With DD-PBE0 on HSE06 geometries, we obtain for a Ga-site vacancy adjacent to the H interstitial (V(Ga)–H(i)) in wurtzite GaN (P6_3mc) (charge 0, spin 1, about Cs symmetry, nucleus: Ga with 4 N at 1.93 to 1.95 Å, 1.93 Å from the atom with the most spin, mean of 2 alike, the higher in isotropic coupling's size of 2 such) a ⁶⁹Ga quadrupolar coupling constant CQ of 11.1 MHz and a Voronoi spin population of the atom of -0.004 electrons. With HSE06, we obtain for Sn substituting for Ga adjacent to the F interstitial (Sn(Ga)–F(i)) in GaInO4Zn (P2/m) (Ga and Zn ordered in rows, charge +1, spin 1/2, about Cs symmetry, nucleus: Ga with 5 O at 1.90 to 2.01 Å, 2.01 Å from the atom with the most spin) (remark: the sign means little, as η is near 1) a ⁶⁹Ga quadrupolar coupling constant CQ of 9.51 MHz and an EFG asymmetry parameter η of 0.96. Calculations on Mn substituting for Ga (Mn(Ga)) in beta-Ga2O3 (C2/m) (charge 0, spin 2, on the Ga site with 6 O at a mean 2.00 Å, about C1 symmetry, nucleus: Ga with 6 O at 1.90 to 2.13 Å, 3.06 Å from the atom with the most spin) with r²SCAN on HSE06 geometries yield a ⁶⁹Ga quadrupolar coupling constant CQ of 11.0 MHz and a Voronoi spin population of the atom of 0.004 electrons.